Computed values

## SrIn₂GeSi in P3m1
r²SCAN results
volume: 26.4 Å³ per atom

## ordered ZnGa₀.₇₅Al₀.₂₅ in C2/m
r²SCAN results
volume: 17.0 Å³ per atom

## Mg2Ti2Rh3 in R-3m
r²SCAN results
volume: 16.6 Å³ per atom

## Ac₂NHTe in I4̄m2
r²SCAN results
volume: 24.5 Å³ per atom